Computed values

Task: estimate the LAK result for the Si_Hf substitutional defect in the TiN(111)/m-HfO2(001)/TiN(111) heterostructure (2.4 Å from the electrode's outer plane at interface 1, at a site bonded to 6 O, 6.3×10¹³ per cm²) (remark: one site in one model; the defect moves or rebonds away from this site; another form of the defect shifts it differently; only its sign was checked against measurements).
Answer: shift of the electron barrier (positive if the effective work function rises) 0.23 eV

Task: estimate the DFT (PBEsol) result for La substituting for Si in a stack of a-HfO2 and a-SiO2 between TiN(001) electrodes, with 1.7 extra O per nm² (3.5 Å from the electrode's outer plane at interface 2 (with the amorphous SiO2), in the amorphous SiO2, at a site bonded to 4 O, 8.6×10¹³ per cm²) (remark: one site in one model; the defect moves or rebonds away from this site; includes another atom's leaving its site; only its sign was checked against measurements).
Answer: shift of the electron barrier (positive if the effective work function rises) 0.63 eV